| Compound | Space group | System | Functional | Substitutional energy [eV] |
|---|---|---|---|---|
| Fe5Ga | No. 12 | substitutional zinc on the gallium site (ZnGa), 1 of 4 replaced | r2SCAN | 0.42 |